GeMoO2 (space group C2/m), -3% biaxial strain in the (010) plane by DFT (r2SCAN) => longest Mo bond length in the first coordination shell 2.092 Å, strain along the (010) plane normal 1.788 %